DFT results

cristobalite-like germanium(IV) selenide in I-42d, tetragonal, Er on the Ge site | r2SCAN+rVV10 with HSE06 band edges (remark: a further charge may be stable; this method missed its lab check) | highest stable charge 1 e | lowest stable charge -1 e
cubic ordered AlSb0.125As0.875 in F-43m, cubic, Mo on the Al site, ordered alloy, 16e site, first shell of 3 As and 1 Sb atoms, mean neighbour distance 2.49 Å | r2SCAN with HSE06 band edges (remark: a further charge may be stable) | highest stable charge 1 e | lowest stable charge 0.00 e
luzonite-type Ga0.75Al0.25As, Ag interstitial, ordered phase of the alloy | r2SCAN with HSE06 band edges (remark: a lower state may be missing) | highest stable charge 1 e
tetragonal germanium(IV) oxide, Be on the Ge site | DFT-HSE06 (remark: a further charge may be stable) | highest stable charge 0.00 e | lowest stable charge -2 e
GaAlSb2 in P-4m2, Sn on Sb's site, an ordered alloy | r2SCAN+rVV10 with HSE06 band edges (remark: this method missed its lab check) | highest stable charge 0.00 e | lowest stable charge -1 e
FeSi-type RuSi in P213, interstitial K | r2SCAN with HSE06 band edges (remark: the carriers may be the host's own; a lower state may be missing; the guest may have taken a host atom's site; a further charge may be stable; this method missed its lab check) | highest stable charge 1 e | lowest stable charge 0.00 e
cubic ordered Ga0.75Al0.25P in P-43m, cubic, Zr on the Ga site, ordered phase of the alloy | DFT-HSE06 (remark: this method missed its lab check) | highest stable charge 1 e
zircon (ZrSiO4), Ti interstitial | DFT-HSE06 (remark: a lower state may be missing; this method missed its lab check) | highest stable charge 4 e
HfZrO4 in Cmmm, Ag on Zr's site | r2SCAN with HSE06 band edges | highest stable charge 1 e | lowest stable charge -3 e
monoclinic BiSbTe3 in P2/m, monoclinic, Sn on the Bi site, ordered phase of the alloy | DD-RSH-CAM (remark: this method missed its lab check) | highest stable charge 0.00 e | lowest stable charge -1 e
tetragonal ordered In0.5Al0.5P in P-4m2, tetragonal, Fe on the Al site | r2SCAN with HSE06 band edges (remark: this method missed its lab check) | highest stable charge 0.00 e
triclinic ordered GeSe0.25S0.75 in P-1, triclinic, F interstitial, ordered phase of the alloy | r2SCAN+rVV10 with HSE06 band edges (remark: a lower state may be missing) | highest stable charge 1 e | lowest stable charge -1 e
cubic ordered Ga0.875Al0.125As in F-43m, cubic, W interstitial, ordered phase of the alloy | DFT-HSE06 (remark: a lower state may be missing; a further charge may be stable; this method missed its lab check) | highest stable charge 2 e | lowest stable charge 0.00 e
zincblende cadmium monosulfide in F-43m, cubic, Ir on the Cd site | DD-RSH-CAM (remark: a charge may not be stable) | highest stable charge 3 e
cubic ordered Mg0.75Cd0.25Te in P-43m, cubic, Al on the Mg site, ordered phase of the alloy | DFT-HSE06 (remark: a further charge may be stable; this method missed its lab check) | highest stable charge 1 e | lowest stable charge -1 e
rhombohedral lanthanum aluminium oxide in R-3c, rhombohedral, F interstitial | r2SCAN with HSE06 band edges (remark: a lower state may be missing) | highest stable charge 1 e | lowest stable charge -1 e